With r2SCAN, we obtain for ZrMoCrN3 [Imm2, orthorhombic] (remark: doubtful: it includes the strain energy of another functional's geometry) a formation energy per atom of -0.70 eV/atom.
With OFR2, we obtain for Nb2CoIrNi8 [P-4m2] a N(E) within ~0.4 eV of EF of 0.925 states/eV per atom, a spin polarisation near the Fermi level of -21.07 % and a maximum site-projected spin moment of 1.666 μ_B.
Calculations on C5FeSe5 [C2/c, monoclinic] (-1% (100) biaxial strain) with DD-RSH-CAM yield a calculated lowest direct bandgap of 2.917 eV.
With r2SCAN+D3(BJ), we obtain for NbW3S7Se [P3m1, trigonal] (-1.5% (0001) biaxial strain) a N(E) within ~0.4 eV of EF of 0.208 states/eV per atom.